Si replacing Co at the coincidence heterointerface of CoSi(001) in the B20 structure and the Ti-terminated (111) face of TiN, antisite at an Co site, 1.1 Å from the interface plane, 1.15 nm² of interface per antisite, matching 6:15 surface unit cells, rotated 0°, TiN at 1.5% and -2.4% strain by r2SCAN (remark: not checked against measurements; an idealized interface, with no sites tried inside the TiN; the host has moments that may be an artifact; the interface was relaxed in a higher electronic state; the antisite atom relaxes over 1 Å off that site) => segregation energy from a substitutional site in bulk CoSi (negative if bound) -1.87 eV
aluminum substituting for cobalt at the B20 CoSi(001)–O-terminated α-quartz SiO₂(0001) coincidence interface, solute replacing Co, d = 1.3 Å from the interface plane, solute density 1/1.54 nm⁻², coincidence cell 8:7, twist 0°, ε(SiO₂) = 2.9%, 1.8% by r2SCAN (remark: not checked against measurements; an idealized interface, with no sites tried inside the SiO2; the partner has distorted; the host has moments that may be an artifact; the interface was relaxed in a higher electronic state) => segregation energy from a substitutional site in bulk CoSi (negative if bound) -2.42 eV